First-principles data

r2SCAN run on LiYb2Cl5 in C2/c finished: 44 component of the elastic stiffness tensor in Voigt notation = 22.7 GPa, 55 component of the elastic stiffness tensor in Voigt notation = 24.0 GPa, 66 component of the elastic stiffness tensor in Voigt notation = 14.4 GPa, 15 component of the elastic stiffness tensor in Voigt notation = -0.1 GPa, 25 component of the elastic stiffness tensor in Voigt notation = -6.8 GPa, 35 component of the elastic stiffness tensor in Voigt notation = -1.9 GPa
r2SCAN run on PrSbO4 in P21/c, monoclinic finished: 11 component of the elastic stiffness tensor in Voigt notation = 209 GPa, 12 component of the elastic stiffness tensor in Voigt notation = 97.6 GPa, 13 component of the elastic stiffness tensor in Voigt notation = 88.0 GPa, 22 component of the elastic stiffness tensor in Voigt notation = 298 GPa, 23 component of the elastic stiffness tensor in Voigt notation = 127 GPa, 33 component of the elastic stiffness tensor in Voigt notation = 291 GPa
r2SCAN run on Sc4Au2In5 in P2/m finished: 44 component of the elastic stiffness tensor in Voigt notation = 56.7 GPa, 55 component of the elastic stiffness tensor in Voigt notation = 33.6 GPa, 66 component of the elastic stiffness tensor in Voigt notation = 58.2 GPa, 15 component of the elastic stiffness tensor in Voigt notation = -17.5 GPa, 25 component of the elastic stiffness tensor in Voigt notation = -1.0 GPa, 35 component of the elastic stiffness tensor in Voigt notation = 6.9 GPa
r2SCAN run on Sc2GaGe2 in Immm, orthorhombic finished: 11 component of the elastic stiffness tensor in Voigt notation = 164 GPa, 12 component of the elastic stiffness tensor in Voigt notation = 64.1 GPa, 13 component of the elastic stiffness tensor in Voigt notation = 53.1 GPa, 22 component of the elastic stiffness tensor in Voigt notation = 139 GPa, 23 component of the elastic stiffness tensor in Voigt notation = 47.5 GPa, 33 component of the elastic stiffness tensor in Voigt notation = 191 GPa
r²SCAN+rVV10 run on CsRbSe3 in Cmc21, orthorhombic finished: 11 component of the elastic stiffness tensor in Voigt notation = 29.2 GPa, 12 component of the elastic stiffness tensor in Voigt notation = 15.1 GPa, 13 component of the elastic stiffness tensor in Voigt notation = 10.0 GPa, 22 component of the elastic stiffness tensor in Voigt notation = 30.2 GPa, 23 component of the elastic stiffness tensor in Voigt notation = 11.0 GPa, 33 component of the elastic stiffness tensor in Voigt notation = 23.3 GPa
r2SCAN run on HfTa2Sb in Cmcm, orthorhombic finished: 11 component of the elastic stiffness tensor in Voigt notation = 221 GPa, 12 component of the elastic stiffness tensor in Voigt notation = 107 GPa, 13 component of the elastic stiffness tensor in Voigt notation = 134 GPa, 22 component of the elastic stiffness tensor in Voigt notation = 286 GPa, 23 component of the elastic stiffness tensor in Voigt notation = 135 GPa, 33 component of the elastic stiffness tensor in Voigt notation = 216 GPa
r2SCAN run on ScGa2AlS6 in C2/c, monoclinic finished: 46 component of the elastic stiffness tensor in Voigt notation = 9.4 GPa
r2SCAN run on TbCo3Ga2 in P6/mmm finished: 11 component of the elastic stiffness tensor in Voigt notation = 213 GPa, 12 component of the elastic stiffness tensor in Voigt notation = 104 GPa, 13 component of the elastic stiffness tensor in Voigt notation = 84.0 GPa, 33 component of the elastic stiffness tensor in Voigt notation = 222 GPa, 44 component of the elastic stiffness tensor in Voigt notation = 57.1 GPa
r2SCAN run on SrBi2PdO6 in R3 (remark: elastically unstable) finished: 11 component of the elastic stiffness tensor in Voigt notation = 104 GPa, 12 component of the elastic stiffness tensor in Voigt notation = 165 GPa, 13 component of the elastic stiffness tensor in Voigt notation = 66.2 GPa, 33 component of the elastic stiffness tensor in Voigt notation = 97.2 GPa, 44 component of the elastic stiffness tensor in Voigt notation = 14.3 GPa, 14 component of the elastic stiffness tensor in Voigt notation = -27.8 GPa
r²SCAN+U run on Ca2CoAlO5 in P1, triclinic finished: 44 component of the elastic stiffness tensor in Voigt notation = 78.6 GPa, 55 component of the elastic stiffness tensor in Voigt notation = 72.3 GPa, 66 component of the elastic stiffness tensor in Voigt notation = 68.3 GPa, 14 component of the elastic stiffness tensor in Voigt notation = 1.0 GPa, 15 component of the elastic stiffness tensor in Voigt notation = -0.5 GPa, 16 component of the elastic stiffness tensor in Voigt notation = 3.5 GPa
r2SCAN run on CaYPtSi3 in Imm2 finished: 44 component of the elastic stiffness tensor in Voigt notation = 51.0 GPa, 55 component of the elastic stiffness tensor in Voigt notation = 51.9 GPa, 66 component of the elastic stiffness tensor in Voigt notation = 57.0 GPa
r2SCAN run on CaSeF6 in R-3, rhombohedral finished: 15 component of the elastic stiffness tensor in Voigt notation = -7.3 GPa
r²SCAN+rVV10 run on Er6NiI10 in P-1, triclinic finished: 44 component of the elastic stiffness tensor in Voigt notation = 14.6 GPa, 55 component of the elastic stiffness tensor in Voigt notation = 14.7 GPa, 66 component of the elastic stiffness tensor in Voigt notation = 15.1 GPa, 14 component of the elastic stiffness tensor in Voigt notation = 0.2 GPa, 15 component of the elastic stiffness tensor in Voigt notation = -0.8 GPa, 16 component of the elastic stiffness tensor in Voigt notation = -1.0 GPa
r²SCAN+rVV10 run on In2TeSe2 in C2/m finished: 11 component of the elastic stiffness tensor in Voigt notation = 21.6 GPa, 12 component of the elastic stiffness tensor in Voigt notation = 12.8 GPa, 13 component of the elastic stiffness tensor in Voigt notation = 11.9 GPa, 22 component of the elastic stiffness tensor in Voigt notation = 91.0 GPa, 23 component of the elastic stiffness tensor in Voigt notation = 25.4 GPa, 33 component of the elastic stiffness tensor in Voigt notation = 75.8 GPa
r²SCAN+U run on Ti2Sn(PO4)3 in R-3c, rhombohedral finished: 11 component of the elastic stiffness tensor in Voigt notation = 207 GPa, 12 component of the elastic stiffness tensor in Voigt notation = 91.7 GPa, 13 component of the elastic stiffness tensor in Voigt notation = 97.0 GPa, 33 component of the elastic stiffness tensor in Voigt notation = 221 GPa, 44 component of the elastic stiffness tensor in Voigt notation = 62.1 GPa, 14 component of the elastic stiffness tensor in Voigt notation = -6.2 GPa
r2SCAN run on Y2RuIrIn in Imm2, orthorhombic finished: 44 component of the elastic stiffness tensor in Voigt notation = 25.0 GPa, 55 component of the elastic stiffness tensor in Voigt notation = 23.0 GPa, 66 component of the elastic stiffness tensor in Voigt notation = 49.0 GPa
r2SCAN run on Y2TaRh4Ge3 in P-4m2, tetragonal finished: 11 component of the elastic stiffness tensor in Voigt notation = 201 GPa, 12 component of the elastic stiffness tensor in Voigt notation = 134 GPa, 13 component of the elastic stiffness tensor in Voigt notation = 137 GPa, 33 component of the elastic stiffness tensor in Voigt notation = 208 GPa, 44 component of the elastic stiffness tensor in Voigt notation = 36.8 GPa, 66 component of the elastic stiffness tensor in Voigt notation = 77.1 GPa
r2SCAN run on magnesium silver antimonide in F-43m, cubic finished: 11 component of the elastic stiffness tensor in Voigt notation = 72.1 GPa, 12 component of the elastic stiffness tensor in Voigt notation = 45.7 GPa, 44 component of the elastic stiffness tensor in Voigt notation = 24.4 GPa
r2SCAN run on Y2Rh3Ir2B4 in Fmmm finished: 44 component of the elastic stiffness tensor in Voigt notation = 75.9 GPa, 55 component of the elastic stiffness tensor in Voigt notation = 108 GPa, 66 component of the elastic stiffness tensor in Voigt notation = 102 GPa
r2SCAN run on Ta4Al5 in I4/mmm finished: 11 component of the elastic stiffness tensor in Voigt notation = 290 GPa, 12 component of the elastic stiffness tensor in Voigt notation = 62.8 GPa, 13 component of the elastic stiffness tensor in Voigt notation = 117 GPa, 33 component of the elastic stiffness tensor in Voigt notation = 260 GPa, 44 component of the elastic stiffness tensor in Voigt notation = 93.6 GPa, 66 component of the elastic stiffness tensor in Voigt notation = 80.9 GPa
r2SCAN run on TaNiIrAl in I-4m2, tetragonal finished: 11 component of the elastic stiffness tensor in Voigt notation = 312 GPa, 12 component of the elastic stiffness tensor in Voigt notation = 176 GPa, 13 component of the elastic stiffness tensor in Voigt notation = 203 GPa, 33 component of the elastic stiffness tensor in Voigt notation = 326 GPa, 44 component of the elastic stiffness tensor in Voigt notation = 123 GPa, 66 component of the elastic stiffness tensor in Voigt notation = 87.8 GPa
r2SCAN run on Sc4Ru2Sn5 in P2/m finished: 46 component of the elastic stiffness tensor in Voigt notation = -0.7 GPa
r²SCAN+U run on SrV3(BO3)4 in P1, triclinic finished: 44 component of the elastic stiffness tensor in Voigt notation = 59.7 GPa, 55 component of the elastic stiffness tensor in Voigt notation = 53.9 GPa, 66 component of the elastic stiffness tensor in Voigt notation = 61.7 GPa, 14 component of the elastic stiffness tensor in Voigt notation = -13.8 GPa, 15 component of the elastic stiffness tensor in Voigt notation = -24.3 GPa, 16 component of the elastic stiffness tensor in Voigt notation = -16.5 GPa
r2SCAN run on BaSrPd2In4 in Amm2, orthorhombic finished: 44 component of the elastic stiffness tensor in Voigt notation = 23.1 GPa, 55 component of the elastic stiffness tensor in Voigt notation = 21.0 GPa, 66 component of the elastic stiffness tensor in Voigt notation = 44.3 GPa